HSE06//r²SCAN+rVV10 run on bare 2×2-reconstructed Si(111) containing adatoms and rest atoms, following chlorine adsorption to 10.4 × 10¹⁴ cm⁻², lateral cell area of 1.53 nm² (remark: a rebuilt layer, which a real surface needn't reach; r2SCAN+rVV10 missed its lab check on level shifts) finished: shift of the vacuum level from the unmodified surface, relative to the potential deep in the slab = 1.14 eV
rev-vdW-DF2//r²SCAN+rVV10 run on H/GaN(10-10) with 12.2 H atoms nm⁻² adsorbed on the originally clean surface, lateral cell area of 0.99 nm² finished: shift of the vacuum level from the unmodified surface, relative to the potential deep in the slab = -0.19 eV
rev-vdW-DF2//r²SCAN+rVV10 run on initially bare 4H-SiC(11-20) after adsorption of 14.9 H per nm², lateral cell area of 1.07 nm² (remark: r2SCAN+rVV10 missed its lab check on level shifts) finished: shift of the vacuum level from the unmodified surface, relative to the potential deep in the slab = -0.95 eV
HSE06//r²SCAN+rVV10 run on Br/InP(110) with 4.1 Br atoms nm⁻² adsorbed on the originally clean surface, lateral cell area of 1.47 nm² (remark: a rebuilt layer, which a real surface needn't reach; r2SCAN+rVV10 missed its lab check on level shifts) finished: shift of the vacuum level from the unmodified surface, relative to the potential deep in the slab = 1.08 eV
RPBE//r²SCAN+rVV10 run on Cl/In0.5Ga0.5As(110) with 11.0 Cl atoms nm⁻² adsorbed on the originally clean surface, lateral cell area of 1.46 nm² (remark: a rebuilt layer, which a real surface needn't reach; r2SCAN+rVV10 missed its lab check on level shifts; the alloy is an ordered stand-in) finished: shift of the vacuum level from the unmodified surface, relative to the potential deep in the slab = 1.83 eV
HSE06//r²SCAN+rVV10 run on initially bare tetragonal SrTiO3(001), SrO-ended, after replacing 5.0 O per nm² by S, 1.21 nm² cell finished: shift of the vacuum level from the unmodified surface, relative to the potential deep in the slab = 2.85 eV
RPBE//r²SCAN+rVV10 run on hydroxylated MgO(111), with 13.1 bridging OH per nm², after replacing 9.8 OH per nm² by Cl, 0.92 nm² cell (remark: a rebuilt layer, which a real surface needn't reach) finished: shift of the vacuum level from the unmodified surface, relative to the potential deep in the slab = 3.19 eV
r²SCAN+rVV10 run on initially bare rutile GeO2(110), after replacing 1.9 O per nm² by S, lateral cell area of 1.07 nm² (remark: sensitive to the slab's thickness) finished: shift of the vacuum level from the unmodified surface, relative to the potential deep in the slab = -0.03 eV
r²SCAN+rVV10 run on restructured bare (001) surface of monoclinic ZrO2 following exchange of 2.8 oxygen atoms per nm² for 2 F apiece, lateral cell area of 1.07 nm² finished: shift of the vacuum level from the unmodified surface, relative to the potential deep in the slab = 0.04 eV
HSE06//r²SCAN+rVV10 run on rearranged bare (0001)-oriented beta-Si3N4 surface after adsorbing 5.3 × 10¹⁴ H atoms/cm², lateral cell area of 1.50 nm² (remark: a rebuilt layer, which a real surface needn't reach) finished: shift of the vacuum level from the unmodified surface, relative to the potential deep in the slab = -1.01 eV
rev-vdW-DF2//r²SCAN+rVV10 run on hydroxylated α-phase Al2O3(0001) with 15.3 bridging OH per nm², after replacing 5.1 OH per nm² with Br, lateral cell area of 1.37 nm² (remark: a rebuilt layer, which a real surface needn't reach) finished: shift of the vacuum level from the unmodified surface, relative to the potential deep in the slab = 2.66 eV
rev-vdW-DF2//r²SCAN+rVV10 run on α-quartz SiO2(0001) slab with 9.7 F per nm², in which 0.7 O per nm² had each been exchanged for 2 F, lateral cell area of 1.44 nm² finished: shift of the vacuum level from the unmodified surface, relative to the potential deep in the slab = 0.01 eV